Simulation summary

* CCHCHCHCO adsorbed on Rh(111): RPBE//rev-vdW-DF2 (remark: the same calculation in rev-vdW-DF2 missed its lab check) ΔE_form with CH4, H2O and H2 gases as the energy reference 7.17 eV
* (2×1)-reconstructed Si(100) with each dimer capped by one OH and one H (OH groups all on the same side of the row), reaction OH* + BuSH → SBu* + H2O (BuSH = butanethiol), 1.18 nm² cell: r2SCAN+rVV10 (remark: this method missed its lab check on barriers) surface reaction barrier starting from the adsorbed state 1.07 eV, apparent barrier (transition state vs. separated reactants) 0.42 eV